At the r2SCAN+rVV10 level, La2PtTe (R3m) shows a mean Bader charge (La) of 1.56 e, a mean Bader charge (Pt) of -1.85 e and a mean Bader charge (Te) of -1.27 e.
At the r2SCAN+rVV10 level, BaAu2Te2 (Pnma) shows a mean Bader charge (Ba) of 1.41 e, a mean Bader charge (Au) of -0.37 e and a mean Bader charge (Te) of -0.34 e.
At the DFT-r2SCAN level, Ta2GaC MAX phase (P6_3/mmc) shows a mean Bader charge (Ta) of 1.34 e, a mean Bader charge (Ga) of -0.67 e and a mean Bader charge (C) of -2.01 e.
At the DFT-r2SCAN level, Sc6Ga5Al (Immm) shows a mean Bader charge (Sc) of 1.35 e, a mean Bader charge (Ga) of -1.40 e and a mean Bader charge (Al) of -1.10 e.
At the r2SCAN+U level, Hg-1223 (Hg-1223) shows a mean Bader charge (Ba) of 1.55 e, a mean Bader charge (Ca) of 1.58 e, a mean Bader charge (Cu) of 1.04 e, a mean Bader charge (Hg) of 0.68 e and a mean Bader charge (O) of -1.26 e.
According to r2SCAN+rVV10, PdSnTe3 (P2_1/m) has a mean Bader charge (Pd) of -0.13 e, a mean Bader charge (Sn) of 0.66 e and a mean Bader charge (Te) of -0.18 e.
According to DFT-r2SCAN, BaAu6Al2Sn2 (P-1) has a mean Bader charge (Ba) of 1.44 e, a mean Bader charge (Au) of -1.05 e, a mean Bader charge (Al) of 1.93 e and a mean Bader charge (Sn) of 0.50 e.
According to DFT-r2SCAN, NbV2Ga (P4/mmm) has a mean Bader charge (Nb) of 0.03 e, a mean Bader charge (V) of 0.46 e and a mean Bader charge (Ga) of -0.95 e.
According to DFT-r2SCAN, Ni5Pt (Cmmm) has a mean Bader charge (Ni) of 0.14 e and a mean Bader charge (Pt) of -0.68 e.
At the DFT-r2SCAN level, SrPd2Sn4 (Pnma) shows a mean Bader charge (Sr) of 1.34 e, a mean Bader charge (Pd) of -0.85 e and a mean Bader charge (Sn) of 0.09 e.
According to DFT-r2SCAN, RhPd2Zn3 (P4/mmm) has a mean Bader charge (Rh) of -0.53 e, a mean Bader charge (Pd) of -0.45 e and a mean Bader charge (Zn) of 0.48 e.
According to DFT-r2SCAN, ErZnSn2 (P4/nmm) has a mean Bader charge (Er) of 1.46 e, a mean Bader charge (Zn) of -0.19 e and a mean Bader charge (Sn) of -0.63 e.
According to DFT-r2SCAN, FePd6Bi (P4/mmm) has a mean Bader charge (Fe) of 0.87 e, a mean Bader charge (Pd) of -0.26 e and a mean Bader charge (Bi) of 0.67 e.
At the r2SCAN+rVV10 level, CrTaTe4 (C2/m) shows a mean Bader charge (Cr) of 0.98 e, a mean Bader charge (Ta) of 1.44 e and a mean Bader charge (Te) of -0.60 e.
According to DFT-r2SCAN, TmNiSi2 (Cmcm) has a mean Bader charge (Tm) of 1.64 e, a mean Bader charge (Ni) of -1.06 e and a mean Bader charge (Si) of -0.29 e.
According to r2SCAN+rVV10, C2H8CoMoN2O4 (P2_1/c) has a mean Bader charge (N) of -1.15 e, a mean Bader charge (H) of 0.23 e, a mean Bader charge (Co) of 1.41 e, a mean Bader charge (Mo) of 2.68 e, a mean Bader charge (C) of 0.34 e and a mean Bader charge (O) of -1.07 e.
According to DFT-r2SCAN, Ti2SbS (R3m) has a mean Bader charge (Ti) of 1.36 e, a mean Bader charge (Sb) of -1.05 e and a mean Bader charge (S) of -1.68 e.
At the r2SCAN+U level, Sr3CaFe4O12 (P4/mmm) shows a mean Bader charge (Sr) of 1.63 e, a mean Bader charge (Ca) of 1.65 e, a mean Bader charge (Fe) of 1.97 e and a mean Bader charge (O) of -1.20 e.
At the r2SCAN+U level, CuZn2F6 (Pnnm) shows a mean Bader charge (Cu) of 1.45 e, a mean Bader charge (Zn) of 1.53 e and a mean Bader charge (F) of -0.75 e.
According to DFT-r2SCAN, La2CuAg3Sn4 (P-4m2) has a mean Bader charge (La) of 1.55 e, a mean Bader charge (Cu) of -0.31 e, a mean Bader charge (Ag) of -0.62 e and a mean Bader charge (Sn) of -0.24 e.
According to DFT-r2SCAN, MoNiPd4 (P2/m) has a mean Bader charge (Mo) of 0.81 e, a mean Bader charge (Ni) of 0.00 e and a mean Bader charge (Pd) of -0.20 e.
According to DFT-r2SCAN, Sr2PdPtN2 (Pmmm) has a mean Bader charge (Sr) of 1.47 e, a mean Bader charge (Pd) of -0.14 e, a mean Bader charge (Pt) of -0.17 e and a mean Bader charge (N) of -1.31 e.
At the DFT-r2SCAN level, GeV4Se8 (Imm2) shows a mean Bader charge (Ge) of 0.91 e, a mean Bader charge (V) of 1.36 e and a mean Bader charge (Se) of -0.79 e.
According to r2SCAN+rVV10, Tl2BaTcI8 (P-1) has a mean Bader charge (Tl) of 0.60 e, a mean Bader charge (Ba) of 1.53 e, a mean Bader charge (Tc) of 1.01 e and a mean Bader charge (I) of -0.47 e.